* W (110), bare, MoCl5 adsorbed on a full inhibitor layer of diethyl disulfide (bound by Et2S2 → 2 C2H5S*; 2.7 per nm²), 1.48 nm² surface unit cell, gas-phase pressure of 10 Pa: transition-state theory on optB88-vdW//r²SCAN+rVV10 (remark: not checked against measurements; the inhibitors move aside, over an unknown barrier; with estimated vibrations) log10 of the equilibrium fractional coverage by the intact molecule, ignoring reactions (400 °C) 0.0
* dried a-SiO2 substrate with strained Si exposed at the surface and free OH at 1.4 groups/nm², SiHCl3 adsorbed, 1.45 nm² surface unit cell, gas-phase pressure of 10 Pa: transition-state theory on HSE06-D3(BJ)//r²SCAN+rVV10 (remark: not checked against measurements; one patch of a glass that a learned potential made; the slab has a lower form) log10 of the equilibrium fractional coverage by the intact molecule, ignoring reactions (250 °C) -5.9